Q: What does DFT-r2SCAN give for Sn$_2$LiNaBr$_6$ [No. 146] (remark: without LO-TO splitting)?
A: The highest-frequency Γ mode without LO–TO splitting is 216 cm⁻¹.

Task: estimate the DFT-HSE06 result for LaRbK$_2$I$_6$ [No. 146] (remark: doubtful: it includes the strain energy of another functional's geometry).
Answer: E$_{form}$ -1.7 eV atom⁻¹

Q: What does DFT-r2SCAN give for Mg$_3$Te$_2$S [No. 9] ((001) plane strained biaxially by +1.5%, remaining dimensions unchanged)?
A: The softest optical mode frequency at q = 0 (negative if unstable) is 49.93 cm⁻¹, the average ε$_∞$ is 4.685 and the orientationally averaged refractive index in the long-wavelength limit is 2.164.

Q: What does HLE16 give for As$_2$OSe$_2$ [No. 12] (remark: doubtful)?
A: The directional harmonic mean hole mass ⟨1/m$_h$*⟩⁻¹ is 0.984 m_e.

Q: What does PET-OMAD-S (machine-learned potential) give for Y$_2$NBi [No. 129] (-1% equibiaxial strain in (110)) (remark: without LO-TO splitting)?
A: The highest-frequency Γ mode without LO–TO splitting is 510 cm⁻¹.

Task: estimate the DFT-HSE06 result for Cd$_3$ZnSSe$_2$Te [No. 8].
Answer: mean nearest-neighbour (NN) distance of zinc for a coordination number of 4 2.510 Å and mean nearest-neighbour (NN) distance of cadmium for a coordination number of 4 2.675 Å

Task: estimate the DFT-PBEsol result for WB [P21/m].
Answer: theoretical band-gap energy 0.0 eV
As measured, WB (β, orthorhombic Bf CrB-type, Cmcm) has a band gap of 0 eV (metallic, no gap).

Task: estimate the HISS result for TaAlBa$_2$O$_6$ [No. 47] (same cell size and shape as Pb$_2$AlTaO$_6$).
Answer: theoretical lowest direct band-gap energy E$_{dir}$ 3.361 eV